Calculated properties

compound & symmetry & case & method & remark & result \\
\hline
clean Cu₂O(111) surface & - & ordered monolayer of the carboxylic acid C7H6O2 (R-COOH → RCOO* + H*, R = phenyl, H* on a surface anion), packing density 4.84 molecules/nm², 3 per supercell & optB88-vdW on rev-vdW-DF2 geometries & this kind of calculation missed its lab check; such changes were mostly too negative; a non-stoichiometric surface may be more stable; not every molecule is bonded to the surface; protons moved, so the layer isn't quite the equation's product; includes a rearrangement of the surface & Φ_coated − Φ_uncoated (step in E_vac at zero band bending) -1.71 eV \\
second transition state in the aqueous cleavage of the Zn-O bond of Zn(OH)(H2O)2-OZn(OH)(H2O)2 (a cluster model of an oxide of In, Ga, Zn or Sn, such as IGZO or ITO) by H2O2 (keeping its O-O bond) & - & 3 further explicit waters, etchant at 1 mol/L, a path on which the metal first binds the new group; at this point: Zn-O breaks & ωB97M-V/SMD//B3LYP-D4 & - & WBI of the Zn–O bond to the leaving group 0.04; IAO atomic charge at the Zn centre 1.54 e; partial charge on the leaving oxygen from intrinsic atomic orbital analysis -1.05 e \\
bare Mo(110) & - & reaction Ru(tmm)(CO)3 → C7H5O3Ru* + H* (by C-H scission; Ru(tmm)(CO)3 = tricarbonyl(trimethylenemethane)ruthenium) at a full inhibitor layer of ethanol (bound by EtOH → C2H5O* + ½ H2; 5.9 per nm²), 1.54 nm² cell, gas at 10 Pa & transition-state theory on optB88-vdW//r²SCAN+rVV10 & not checked against measurements; an unconfirmed saddle; the inhibitors move aside, over an unknown barrier; with estimated vibrations & Arrhenius activation energy referenced to the adsorbed state at 250 °C 0.67 eV; log10(k/s⁻¹) from the adsorbed state at 250 °C 4.2; decadic logarithm of the reverse reaction rate constant, k in s⁻¹, at 250 °C 6.1; log10 γ (γ = reaction probability per collision) at 250 °C -9.2 \\
amorphous Ga2O3 & - & O atom (bonded to 3 Ga; 3.70 Å from the defect) at an O vacancy holding one H (charge -1; as H on metal; the missing O was bonded to 4 Ga; nearest metals Ga at 1.2 Å, Ga at 1.5 Å, Ga at 3.2 Å, Ga at 3.4 Å and Ga at 3.4 Å) & r2SCAN meta-GGA & not checked against measurements; a learned potential made the glass; metals trap two of the electrons, and in HSE06 such forms are almost never as stable as charge +1; without the cell's charged background, about 0.2 eV higher per unit of positive charge; with the core hole its sign may differ & O 1s binding energy shift in the initial-state approximation, relative to the O mean in the pristine film -0.42 eV; initial-state O 1s core-level binding energy shift relative to the same atom in the defect-free structure 0.04 eV \\
CH₂CO/Ru(101̄1) & - & - & optB88-vdW//rev-vdW-DF2 & the same calculation in rev-vdW-DF2 missed its lab check on binding energies & adsorption free energy in the harmonic approximation at 200 °C and 10 Pa -1.10 eV; adsorption free energy in the harmonic approximation at 300 °C and 10 Pa -0.82 eV; adsorption free energy in the harmonic approximation at 400 °C and 10 Pa -0.54 eV \\
isolated neutral Ca–Sc diatomic system & - & lowest electronic state found, head-on collision, vs. center-of-mass energy & scalar-relativistic ωB97M-V & not checked against measurements & internuclear separation at closest approach for E = 1000 eV 0.4808 Å; internuclear separation at closest approach for E = 3000 eV 0.3166 Å \\
amorphous form of InGaZnO₄ & - & In atom (bonded to 5 O; to 6 O without the defect; 2.47 Å from the defect) at an O vacancy holding one H (charge -1; as H on metal; the missing O was bonded to 3 In and 1 Zn; nearest metals Zn at 1.6 Å, In at 2.0 Å, In at 2.3 Å, In at 2.5 Å and Ga at 3.6 Å) & LAK on r²SCAN geometries & such values missed their lab check, which had only other elements; a learned potential made the glass; metals trap two of the electrons, and in HSE06 such forms are almost never as stable as charge +1 & indium-115 quadrupolar coupling C_Q -209 MHz \\
Si(001)-(2×1):H surface & - & band of the antisymmetric B-H stretch of BH2 bonded to two Ge (one mode per cell) at the reacting site after the step BH3(g) + H* → BH2* + H2(g) (at a surface Ge atom next to Ge), supercell cross-section 2.4 nm² & rev-vdW-DF2 & the product may have lower forms & harmonic frequency 2534 cm⁻¹ \\
surface step AlH(N(CH₃)₂)* → AlH* + N(CH₃)₂* on the Al/Co-terminated CoAl(110) surface & - & - & r²SCAN+rVV10//rev-vdW-DF2 & the same calculation in rev-vdW-DF2 missed its lab check; the slab's lower magnetic state isn't used & forward activation barrier from the adsorbed reactant 1.33 eV \\
HfZrO₄ & P1̄ & interstitial P atom, ordered alloy & DD-RSH-CAM & a lower state may be missing; this method missed its lab check & maximum stable charge state 5 e; lowest stable charge state -3 e \\
Zr₄Al₃ & P6/mmm & 0.2 at% Al above stoichiometry & PBEsol + dilute-defect thermodynamics & the same calculation in r2SCAN missed its lab check on diffusion in compounds & Q_eff (Zr vacancy, ∥ c, 300 °C), formation plus migration 1.90 eV \\
amorphous SiO2 with 4.1 OH per nm² & - & reaction [C4H9O3P]H* + HfI4 → [C4H9O3P]HfI3* + HI at a full inhibitor layer of butylphosphonic acid (bound by BuPO3H2 + OH* → PC4H10O3* + H2O; 3.4 per nm²), less one molecule per cell,, 1.45 nm² cell, gas at 10 Pa & transition-state theory on r²SCAN+rVV10 & not checked against measurements; from a constrained structure, not a true saddle; one patch of a glass that a learned potential made; the products lie above the transition state; the slab has a lower form; with estimated vibrations & Arrhenius activation energy referenced to the adsorbed state at 250 °C 0.47 eV; log10 of the pre-exponential factor for the reaction from the adsorbed state in s⁻¹ at 250 °C 13.1; log10(k/s⁻¹) from the adsorbed state at 250 °C 8.6; log10 γ (γ = reaction probability per collision) at 250 °C 0.0 \\
H atom elimination from InH(OH)₂ upon gas-phase electron capture to leave the In(OH)₂⁻ anion & - & - & B2GP-PLYP-D3(BJ)//ωB97X-D3(BJ) & not checked against measurements & thermochemical threshold at 0 K 0.38 eV \\
a-Ga-Zn-O (cation ratio Ga:Zn = 1:5) & - & O atom (neighbours Zn at 1.94 Å (which has 3 O), Zn at 2.01 Å (5 O), Zn at 2.01 Å (4 O), Zn at 2.06 Å (4 O); 2.79 Å from the defect) at an O vacancy (charge +1; the missing O was bonded to 4 Zn; nearest metals Zn at 1.8 Å, Zn at 1.9 Å, Zn at 2.4 Å, Zn at 3.0 Å and Zn at 3.1 Å) & LAK on r²SCAN geometries & not checked against measurements; a learned potential made the glass; this form is never the stable one in HSE06 & A_iso(¹⁷O) -40.0 MHz; smallest-magnitude principal value of the ¹⁷O hyperfine tensor -31.3 MHz; ¹⁷O hyperfine principal value (intermediate in magnitude) -31.4 MHz; ¹⁷O hyperfine principal value (largest in magnitude) -57.3 MHz \\
SiI₂ adspecies on the Si-terminated (011) surface of IrSi (cell axes b < a < c) & - & - & detailed balance with unit sticking on RPBE//rev-vdW-DF2 & the same calculation in rev-vdW-DF2 missed its lab check on binding energies & log10 of the thermal desorption rate constant k_des in s⁻¹ at 200 °C -6.5; log10 of the thermal desorption rate constant k_des in s⁻¹ at 300 °C -2.3; log10 of the thermal desorption rate constant k_des in s⁻¹ at 400 °C 0.6 \\
H_i in a-In-Zn-O (In:Zn = 1:1) & - & avg. over sites & r2SCAN meta-GGA & a learned potential made the glass; not checked against measurements; the RPA puts such levels lower in energy; some of its traps are shallow in r2SCAN, and may ionise in a larger cell & E_CBM - E(1−/1+) -1.11 eV; E_c − E(+1/-1), both charge states taken after any downhill hop -1.11 eV; conduction band minimum minus the (+1/-1) transition level (hydride centers only at charge -1) -1.33 eV \\